Calculated properties

With r2SCAN+rVV10, we obtain for the reaction BH3(g) + H* → BH2* + H2(g) (exchange with a surface group; the two bonds swap partners) at a surface Si atom on H-covered Si(001)-2×1, strained by +3.0% in its plane (2.51 nm² cell) a ΔZPE_ads before reaction of 0.12 eV and a zero-point correction to ΔE_rxn, from the separated reactants to the separated products of -0.08 eV.
Calculations on the etch step (*O)2Si(OH)2 + HCl(g) → (*O)2SiCl(OH) + H2O(g) (HCl replacing OH) on silanol-terminated alpha-quartz SiO2 (0001) surface, 9.7 OH nm⁻², all geminal (1.44 nm² surface cell) with r2SCAN+rVV10 yield a zero-point energy correction to the pre-reaction adsorption energy of 0.05 eV and a change in zero-point energy from the separated reactants to the separated products of 0.03 eV.